- methylated amorphous SiO2 (a model of SiOCH), with 2.8 Si-CH3 and 1.4 OH per nm², carrying the product of O-H* + MoOF4 → O-MoOF3* + HF, reaction MoOF3* + H2 → MoHF3(OH)*, 1.45 nm² cell: r²SCAN+rVV10 (remark: one patch of a glass that a learned potential made; the reference surface relaxed to a lower form; the slab may have a lower form) H–O bond length of the newly formed bond in the product 0.98 Å, Mo–H bond length of the newly formed bond in the product 1.67 Å
- amorphous Ta2O5 with 4.7 OH per nm², reaction Hacac → acac* + H* (by O-H scission; Hacac = acetylacetone (enol)), 1.27 nm² cell: r²SCAN+rVV10 (remark: one patch of a glass that a learned potential made; the product is barely a minimum; the slab has a lower form) H–O bond length of the newly formed bond in the product 1.06 Å, O–Ta bond length of the newly formed bond in the product 1.99 Å